compound  space group  case  method  remark  energy referenced to the state obtained from a ferromagnetic (FM) initial guess [meV per Cr atom]
CrBO3  R-3c  no spin  DFT (PBEsol)  -  1376
Cr4CdMgSe8  F-43m  nonmagnetic calculation  DFT (PBE)  doubtful: it includes the strain energy of another functional's geometry  1417
Cr2Hg4As3I3  Pm  nonmagnetic calculation  DFT (PBE)  doubtful: it includes the strain energy of another functional's geometry  1421
CrS2  Fd-3m  spins alternating (001) planes  DFT-LDA  doubtful: it includes the strain energy of another functional's geometry  -7.62